First-principles data

tetragonal SiZr$_3$ (I4/mmm); r2SCAN; average Zr Bader charge: 0.59 e; average Si Bader charge: -1.76 e
KS3 (P21/c); r²SCAN+rVV10; average K Bader charge: 0.83 e; average S Bader charge: -0.28 e
tetragonal Ge$_3$La$_2$Pd$_4$Si (P-4m2); r2SCAN; average La Bader charge: 1.60 e; average Pd Bader charge: -0.79 e; average Ge Bader charge: -0.08 e; average Si Bader charge: 0.17 e
tetragonal Au$_2$BaGaZn (I-4m2); r2SCAN; average Ba Bader charge: 1.34 e; average Au Bader charge: -1.01 e; average Zn Bader charge: 0.33 e; average Ga Bader charge: 0.34 e
tetragonal MoPt$_2$Ta (P4/mmm); r2SCAN; average Ta Bader charge: 1.41 e; average Mo Bader charge: 0.58 e; average Pt Bader charge: -0.99 e
orthorhombic Al$_3$Pd$_2$Ti$_3$ (Pmmm); r2SCAN; average Ti Bader charge: 1.04 e; average Pd Bader charge: -2.11 e; average Al Bader charge: 0.37 e
hexagonal PdPtSc (P6$_3$/mmc); r2SCAN; average Sc Bader charge: 1.68 e; average Pd Bader charge: -0.71 e; average Pt Bader charge: -0.97 e
tetragonal Ga$_5$Ta$_2$ (P4/mbm); r2SCAN; average Ta Bader charge: 0.72 e; average Ga Bader charge: -0.29 e
BaPd2O4 (I41/a); r2SCAN; average Ba Bader charge: 1.63 e; average Pd Bader charge: 1.12 e; average O Bader charge: -0.97 e
orthorhombic CoCu$_5$Y$_6$ (Immm); r2SCAN; average Y Bader charge: 1.49 e; average Co Bader charge: -1.54 e; average Cu Bader charge: -1.49 e
cubic GaPd$_2$Zr (Fm-3m); r2SCAN; average Pd Bader charge: -0.94 e; average Zr Bader charge: 1.74 e; average Ga Bader charge: 0.14 e
orthorhombic Au$_2$Mg$_5$Rh (Pbam); r2SCAN; average Mg Bader charge: 1.54 e; average Rh Bader charge: -2.88 e; average Au Bader charge: -2.42 e
YFeSb2 (P4/nmm); r2SCAN; average Y Bader charge: 1.66 e; average Fe Bader charge: 0.24 e; average Sb Bader charge: -0.95 e
orthorhombic Br$_5$FrTl$_4$ (Immm); r²SCAN+rVV10; average Fr Bader charge: 0.83 e; average Tl Bader charge: 0.67 e; average Br Bader charge: -0.71 e
TlBaSrCa2Cu3O9 (Pm); r2SCAN; average Tl Bader charge: 1.38 e; average Ba Bader charge: 1.56 e; average Sr Bader charge: 1.61 e; average Ca Bader charge: 1.58 e; average Cu Bader charge: 1.11 e; average O Bader charge: -1.23 e
monoclinic C$_3$S$_3$Ti$_4$Zr$_2$ (C2/c); r2SCAN; average Zr Bader charge: 1.85 e; average Ti Bader charge: 1.65 e; average C Bader charge: -2.09 e; average S Bader charge: -1.33 e